Computed values

r²SCAN+rVV10 with HSE06 band edges predicts that the tetragonal MoO2 (001)/Sr4P2O (001) contact (remark: this method failed a lab check: a barrier's change between two metals on one substrate) has a Schottky barrier to the conduction band of 0.344 eV and a Schottky barrier to the valence band of 1.56 eV. r²SCAN+rVV10 predicts that ZrGe2 (001) on B4C (010) has a smallest cross-interface atomic separation of 1.97 Å and an interfacial dipole shift of 0.0155 eV. r²SCAN+rVV10 with HSE06 band edges gives the Ir (111)/WS2 (0001) contact (remark: this method failed a lab check: a barrier's change between two metals on one substrate) a Schottky barrier to the conduction band of 0.723 eV and a Schottky barrier to the valence band of 0.781 eV. r²SCAN+rVV10 predicts that the NiAl (110)/polar orthorhombic hafnia-type HfO2 (110) interface has an interface spacing of 1.97 Å.